DFT results

When a (001)-oriented Mo$_{4}$Ta$_{3}$ surface [I4/mmm] (11.2 Å film) is calculated with optB88-vdW, the workfunction is 3.67 eV.
We ran PBEsol on NiTi$_{2}$ [Fmmm] (remark: doubtful: it relaxed to a cell whose proportions differ from the given one's by over 8%) and found that its near-Fermi-level density of states (DOS, window half-width ≈ 0.4 eV) is 0.873 states/eV per atom.
When Hf$_{3}$S$_{4}$Se$_{2}$ [P31m] is calculated with rev-vdW-DF2, the conduction-band effective mass is 0.56 m0.
We ran PBEsol on a (100)-oriented CoPdPtV surface [I$\bar{4}$m2] (7.5 Å film) (remark: doubtful) and found that its near-Fermi-level density of states (DOS, window half-width ≈ 0.2 eV) is 1.157 states/eV per atom, its spin polarization near the Fermi level is -55.12 % and its maximum spin magnetic moment on a single atom is 1.467 Bohr magnetons.
When stibnite S$_{3}$Sb$_{2}$ [Pnma] is calculated with vdW-DF-cx, the computed largest eigenvalue gap in the neighborhood of the Fermi level is 1.225 eV and the computed electronic gap between occupied and empty levels is 1.225 eV. In experiments on it, the band gap is 1.72 eV (stibnite).
When a neutral W interstitial in CaWO4 [C2/c] (24-atom cell) is calculated with HSE06 (remark: doubtful), the computed largest eigenvalue gap in the neighborhood of the Fermi level is 2.179 eV.
We ran HSE06 on a (110)-oriented AlTi$_{5}$Zn$_{4}$ surface [P4/mmm] (7.9 Å film) and found that its computed energy band gap is 0.00 eV.
We ran r2SCAN on $\mathrm{Pt_{Ga}}$ in CGaTi$_{2}$ MAX phase (1 in 8) and found that its substitution energy is 0.14 eV.
When Mg$_{4}$O$_{16}$TeW$_{3}$ [C2] is calculated with r2SCAN, the conduction-band effective mass is 1.65 m0.
When neutral $\mathrm{V_{O}}$ (site 2 of 4) in K$_{3}$NbO$_{9}$Ta$_{2}$ [Cmmm] (30-atom cell, from the pure elements) is calculated with SevenNet-l3i5 (machine-learned potential), the E$_{f}$ is 5.16 eV.
We ran rMS-RPBEl on a (11$\bar{2}$0)-oriented BaLaTe$_{2}$ surface [R$\bar{3}$m] (4.6 Å film) and found that its workfunction is 2.20 eV.
We ran r2SCAN+D3(BJ) on O$_{3}$Sn$_{2}$Zn [Pmmn] and found that its volume per atom is 17.0 Å³ per atom.